GGA-PBEsol run on InAgSb (Ima2) finished: calculated band gap = 0.00 eV
r²SCAN+D3(BJ) run on rhombohedral MoS2, +2% strain along the [1-100] axis, no transverse cell relaxation finished: energy relative to the unstrained cell = 5.015 meV/atom, uniaxial stress, positive in tension = 4.417 GPa
r²SCAN run on NbFeAs (F-43m) finished: volume = 15.1 Å³ per atom
rMS-RPBEl run on SnAgMg6 (P4/mmm) finished: volume = 21.8 Å³ per atom
r²SCAN run on gamma′-Co4N, -2% axial strain in the [111] direction finished: net magnetic moment = 1.34 μB per atom
r²SCAN run on AlB2N2P (I-4m2), -1.5% axial strain in the [110] direction finished: lattice constant a = 2.964 Å, lattice constant c = 12.68 Å, density = 3.208 g/cm³, mean distance to the nearest neighbour = 1.768 Å, shortest distance from B to its first shell of neighbours = 1.713 Å, longest distance from B to its first shell of neighbours = 1.902 Å
HSE06 run on TaBa2RbO5 (Immm) finished: calculated band gap = 4.80 eV
r²SCAN+D3(BJ) run on Zn2CsBO3Cl2 (R32) finished: volume = 22.8 Å³ per atom
r²SCAN+D3(BJ) run on LaHBr2 (R3m) finished: calculated band gap = 4.21 eV
GGA-PBEsol run on ZnSr2O3 (Imm2) finished: shear modulus (Hill average) = 44.61 GPa, Young's modulus (Hill average) = 115.5 GPa, Poisson's ratio (Hill average) = 0.294, longitudinal speed of sound in a polycrystal = 5.326 km/s, transverse speed of sound in a polycrystal = 2.877 km/s, elastic Debye temperature = 389.2 K
HSE06 run on Al2GaAs3 (P3m1) finished: calculated smallest direct gap = 2.029 eV
GGA-PBEsol run on In2MgSe2S2 (P1) finished: hole mass (harmonic mean over directions) = 0.393 m_e, shear modulus (Hill average) = 15.20 GPa, Young's modulus (Hill average) = 38.84 GPa, highest zone-centre vibration of the computed cell = 337.1 cm⁻¹, energy of mixing from MgIn2Se4 and MgIn2S4 in the I-4 structure = 1.822 meV/atom, Poisson's ratio (Hill average) = 0.278